Computed values

[r2SCAN meta-GGA] Ti3VC3 in Cmcm: formation energy = -0.82 eV/atom
[r2SCAN meta-GGA] TbNaO2 in I41/amd: effective mass of conduction electrons within the a–b plane = 0.46 m_0, effective electron mass in the c direction = 0.33 m_0
[r2SCAN meta-GGA] RhRbF5 in Imma: conduction-band density-of-states effective mass = 36 m_0, effective density of states in the conduction band at 300 K = 5.4e+21 cm^-3, energy of the next same-spin conduction band above the lowest conduction band = 0.54 eV, hole mass = 6.6 m_0, mdh* = 11 m_0, effective density of states at the valence band edge at 300 K = 9.4e+20 cm^-3
[r2SCAN+U] BiMg2FeO6 in R3: magnetization M = 0.00 Bohr magnetons per atom
[HSE06 hybrid DFT] Cs3TeF in Pm-3m: computed bandgap energy = 3.16 eV
[HSE06 hybrid DFT] CoCd2Na3O6 in C2/m: computed bandgap energy = 0.55 eV
[r2SCAN meta-GGA] MnTa8 in I4/mmm: reflectance at a wavelength of 450 nm = 48 %, reflectance at a wavelength of 550 nm = 50 %, reflectance at a wavelength of 633 nm = 56 %, reflectance at a wavelength of 650 nm = 58 %
[r2SCAN meta-GGA] ZrFe2Si in Fm-3m: band-gap shift per unit pressure = 4.8 meV/GPa, computed band gap volume deformation potential = -1.05 eV, bulk modulus of elasticity = 219 GPa
[r2SCAN meta-GGA] Co8Pt3 in C2/m: single-crystal elastic constant C44 = 138 GPa, single-crystal elastic constant C55 = 82.9 GPa, single-crystal elastic constant C66 = 128 GPa, single-crystal elastic constant C15 = -37.4 GPa, single-crystal elastic constant C25 = -2.9 GPa, single-crystal elastic constant C35 = 40.9 GPa
[r2SCAN+rVV10] InKSe in Cmcm: energy separation between the two highest valence bands = 1.69 eV
[HSE06 hybrid DFT] Y2GeTe in R-3m: computed bandgap energy = 0.00 eV
[r2SCAN meta-GGA] AlSrSbO5 in C2/c: single-crystal elastic constant C44 = 16.4 GPa, single-crystal elastic constant C55 = 95.7 GPa, single-crystal elastic constant C66 = 58.8 GPa, single-crystal elastic constant C15 = 62.9 GPa, single-crystal elastic constant C25 = 10.5 GPa, single-crystal elastic constant C35 = -14.7 GPa